DFT results

triclinic Sn₂SiGeO₈ [P1, No. 1], (010) in-plane biaxial strain of -1.6% / PBE0 / calculated smallest direct gap: 5.044 eV